{"formula": "HfMo2TiO8", "sg": "P2/m", "xc": "WC", "remark": "doubtful: it includes the strain energy of another functional's geometry", "energy of formation [eV/atom]": -2.51}
{"formula": "Zn₃SiSe₂F₆", "sg": "P3̄m1", "xc": "rev-vdW-DF2", "energy of formation [eV/atom]": -1.95}
{"formula": "TaMo2", "sg": "Fd-3m", "xc": "DFT-HSE06", "remark": "doubtful: it includes the strain energy of another functional's geometry", "energy of formation [eV/atom]": 0.04}
{"formula": "C₅H₉NSe₃S", "sg": "P1", "xc": "r²SCAN+D3(BJ)", "energy of formation [eV/atom]": 0.01}
{"formula": "CrW₂ZrN₂", "sg": "P4mm", "xc": "MACE-MPA-0 (machine-learned potential)", "energy of formation [eV/atom]": -0.62}
{"formula": "Zr2HfSn2Se10", "sg": "P3m1", "xc": "r²SCAN+rVV10", "energy of formation [eV/atom]": -1.12}
{"formula": "SnAuLuS₃", "sg": "Cmcm", "xc": "DFT-PBEsol", "energy of formation [eV/atom]": -1.01}
{"formula": "Ga₄Cu₂VZr", "sg": "P4mm", "xc": "PET-OMat-S (machine-learned potential)", "energy of formation [eV/atom]": -0.20}
{"formula": "Pb₄Rh₆NbTi", "sg": "Cmmm", "xc": "r²SCAN+SOC", "remark": "doubtful: it includes the strain energy of another functional's geometry", "energy of formation [eV/atom]": -0.16}
{"formula": "Cd₃MgS₃Te", "sg": "P3m1", "xc": "vdW-DF3-opt1", "remark": "doubtful: it includes the strain energy of another functional's geometry", "energy of formation [eV/atom]": -0.78}
{"formula": "Ge₃Se₂S", "sg": "Amm2", "xc": "DFT (LDA)", "remark": "doubtful: it includes the strain energy of another functional's geometry", "energy of formation [eV/atom]": -0.19}
{"formula": "Ga₄Ni", "sg": "P3₁21", "xc": "DFT-r2SCAN", "energy of formation [eV/atom]": -0.13}